DFT results

ZrSi$_3$O$_8$ (#115) (-1.5% biaxial strain in the (001) plane) was studied in PET-OMAD-S+D3(BJ) (machine-learned potential), where its energy relative to the unstrained cell equals 2.672 meV/atom and its mean in-plane stress, positive in tension equals -1.447 GPa.

Within PET-OMAD-S (machine-learned potential), In3Al5N8 (P3m1) (+4.5% uniaxial strain along [0001], other dimensions held) is found to have an energy relative to the unstrained cell of 24.32 meV/atom and a uniaxial stress, positive in tension of 13.85 GPa.